crystal; space group; case; functional; remark; result; lab value
scheelite SrWO4; I41/a; Lu substituting for Sr, 10% Lu; r2SCAN; -; "cell length a 5.395 Å; c-axis lattice parameter 11.81 Å; mean dopant-site bond length (CN = 8) 2.382 Å; volumetric strain based on volume per atom -2.377 %"; -
wurtzite ZnTe; -; phosphorus atom occupying a tellurium lattice site, 1 out of 18; r2SCAN; -; "cell length a 4.280 Å; c-axis lattice parameter 7.055 Å; mean dopant-site bond length (CN = 4) 2.326 Å; volumetric strain based on volume per atom -2.152 %"; -
tetragonal Zr4NS; I4_1md, #109; -; r2SCAN; -; "cell length a 7.977 Å; c-axis lattice parameter 7.009 Å; ρ 6.121 g/cc; nearest-neighbor distance averaged over all atoms 2.304 Å; smallest interatomic separation 2.275 Å"; -
hexagonal CsSnSb; P6_3mc, #186; bismuth atom occupying an antimony lattice site, 1 out of 8; r2SCAN; -; "cell length a 4.529 Å; c-axis lattice parameter 14.27 Å; mean dopant-site bond length (CN = 3) 3.010 Å; volumetric strain based on volume per atom 0.621 %"; -
tetragonal FeIr2Rh; I-4m2, #119; -; r2SCAN; -; "cell length a 3.805 Å; c-axis lattice parameter 7.577 Å; ρ 16.44 g/cc; nearest-neighbor distance averaged over all atoms 2.685 Å; smallest interatomic separation 2.685 Å"; -
tetragonal BaNb4O6; P4/mmm, #123; -; r2SCAN; -; "cell length a 4.193 Å; c-axis lattice parameter 8.211 Å"; a = 4.182, c = 8.213 Å (X-ray diffraction)
TiCoNiAl; F-43m; -; r2SCAN; -; cell length a 5.812 Å; -
AgCu3; R-3m; Li substituting for Ag, 25% Li; r2SCAN; -; "cell length a 2.647 Å; c-axis lattice parameter 50.72 Å; mean dopant-site bond length (CN = 12) 2.675 Å; volumetric strain based on volume per atom -1.980 %"; -
monoclinic TaPtSe3Te; Cm, #8; niobium atom occupying a tantalum lattice site, dopant: Nb, 25%; r2SCAN+D3(BJ); -; "cell length a 13.99 Å; b 3.639 Å; c-axis lattice parameter 6.157 Å; mean dopant-site bond length (CN = 8) 2.762 Å; volumetric strain based on volume per atom -0.139 %"; -
trigonal Ta2VMoC2; P3m1, #156; -; r2SCAN; -; "cell length a 3.052 Å; c-axis lattice parameter 9.474 Å"; -
orthorhombic ordered PtGe0.5Si0.5; Pmc2_1, #26; -; r2SCAN; -; "cell length a 3.649 Å; b 12.11 Å; c-axis lattice parameter 5.708 Å; ρ 12.93 g/cc; nearest-neighbor distance averaged over all atoms 2.443 Å; smallest interatomic separation 2.407 Å"; -
Sc4Pd2AuAg; R-3m; -; r2SCAN; -; "cell length a 4.735 Å; c-axis lattice parameter 23.25 Å"; -
trigonal La2Au6Al; P-3m1, #164; -; r2SCAN; -; "cell length a 6.360 Å; c-axis lattice parameter 5.569 Å"; -
trigonal Zr3W3Al2C4; P-3m1, #164; hafnium atom occupying a zirconium lattice site (6-fold site), 1 out of 12; r2SCAN; -; "cell length a 3.137 Å; c-axis lattice parameter 19.31 Å; mean dopant-site bond length (CN = 6) 2.293 Å; volumetric strain based on volume per atom -0.183 %"; -
sillimanite (Al2SiO5); Pnma, #62; bismuth atom occupying a silicon lattice site, 1 out of 4; HSE06; -; "cell length a 7.877 Å; b 5.873 Å; c-axis lattice parameter 7.424 Å; mean dopant-site bond length (CN = 4) 2.056 Å; volumetric strain based on volume per atom 3.305 %"; -
Heusler FeCo2Ge; -; tin atom occupying a germanium lattice site, 1 out of 8; r2SCAN; -; "cell length a 5.738 Å; mean dopant-site bond length (CN = 8) 2.553 Å; volumetric strain based on volume per atom 1.799 %"; -
tetragonal PtAu2Zn; I-4m2, #119; -; r2SCAN; -; "cell length a 4.027 Å; c-axis lattice parameter 7.874 Å"; -
rhombohedral In6O; R-3m, #166; nitrogen atom occupying an oxygen lattice site, 1 out of 4; r2SCAN; -; "cell length a 8.342 Å; c-axis lattice parameter 21.29 Å; mean dopant-site bond length (CN = 3) 2.062 Å; volumetric strain based on volume per atom -0.116 %"; -
monoclinic CoPd3Si4; Pm, #6; arsenic atom occupying a silicon lattice site (site 4 of 4), 1 out of 16; r2SCAN; -; "cell length a 5.486 Å; b 3.397 Å; c-axis lattice parameter 6.022 Å; mean dopant-site bond length (CN = 8) 2.561 Å; volumetric strain based on volume per atom 0.936 %"; -
monoclinic AuCu2NiSn2; C2/m, #12; -; r2SCAN; -; "cell length a 13.49 Å; b 3.844 Å; c-axis lattice parameter 7.835 Å; ρ 10.54 g/cc; nearest-neighbor distance averaged over all atoms 2.563 Å; lattice parameter β (conventional cell) 105.9 deg"; -
tetragonal Cu10Zn8InSn; I4/mmm, #139; -; r2SCAN; doubtful: the k-mesh, or the interpolation on it, may be too coarse; "cell length a 4.266 Å; c-axis lattice parameter 29.43 Å"; -
trigonal TlMnAlF6; P312, #149; sulfur atom occupying a fluorine lattice site, 1 out of 18; HSE06; -; "cell length a 5.367 Å; c-axis lattice parameter 6.234 Å; mean dopant–nearest-neighbour distance 2.236 Å; volumetric strain based on volume per atom 2.452 %"; -
TiWO3; C2/m; -; r2SCAN; -; "cell length a 11.41 Å; b 2.804 Å; c-axis lattice parameter 7.048 Å; ρ 8.781 g/cc; nearest-neighbor distance averaged over all atoms 1.992 Å; lattice parameter β (conventional cell) 110.3 deg"; -
tetragonal CaAg5F8; I-4, #82; gold atom occupying a silver lattice site (4-fold site), 1 out of 10; PBEsol; -; "cell length a 7.034 Å; c-axis lattice parameter 8.002 Å; mean dopant-site bond length (CN = 4) 2.030 Å; volumetric strain based on volume per atom 0.715 %"; -
monoclinic LaAu2ZnAl2; C2/m, #12; -; r2SCAN; -; "cell length a 7.611 Å; b 4.398 Å; c-axis lattice parameter 7.221 Å"; -
Ga4Al8P11Se; Cm; -; r2SCAN; -; "cell length a 13.43 Å; b 7.782 Å; c-axis lattice parameter 11.62 Å"; -
PbCdSn2Se4; Pmmm; -; PBEsol; -; "cell length a 4.157 Å; b 5.956 Å; c-axis lattice parameter 8.343 Å; ρ 7.017 g/cc; nearest-neighbor distance averaged over all atoms 2.898 Å; avg. distance from Se to its 6 NNs 2.957 Å"; -
rhombohedral Mo6Cr7; R-3m, #166; -; r2SCAN; -; "cell length a 4.804 Å; c-axis lattice parameter 26.28 Å"; -
monoclinic Ca2PbSnO6; P2_1/c, #14; -; HSE06; -; "cell length a 5.579 Å; b 5.779 Å; c-axis lattice parameter 9.768 Å; ρ 6.450 g/cc; nearest-neighbor distance averaged over all atoms 2.125 Å; lattice parameter β (conventional cell) 124.8 deg"; -
Bi2Sb4Se3Te6; P1; S substituting for Se (next to 1 Bi and 5 Sb), 1 in 6; r2SCAN+D3(BJ); -; "cell length a 4.221 Å; b 10.48 Å; c-axis lattice parameter 11.19 Å; mean dopant-site bond length (CN = 6) 2.976 Å; volumetric strain based on volume per atom -0.558 %"; -
tetragonal Cd7S5Se2; I-4m2, #119; -; r2SCAN; -; "cell length a 4.210 Å; c-axis lattice parameter 41.60 Å"; -
monoclinic Fe2Pt5Ni5; C2/m, #12; -; r2SCAN; -; "cell length a 11.46 Å; b 3.687 Å; c-axis lattice parameter 8.329 Å"; -